DFT results

| formula | space group | system | method | strain normal to the (0001) plane [%] |
|---|---|---|---|---|
| rubidium yttrium sulfide RbYS₂ | R3̄m, #166 | (0001)-plane biaxial strain: -3% | GGA-PBEsol | 1.876 |
| graphite (C) | P6₃/mmc, #194 | (0001)-plane biaxial strain: +0.5% | rev-vdW-DF2 | 0.102 |
| CaCN₂ | R3̄m, #166 | (0001)-plane biaxial strain: +1.6% | r²SCAN | -0.831 |
| delafossite AgInO2 | R-3m | +1% biaxial strain in the (0001) plane | GGA-PBEsol | -0.566 |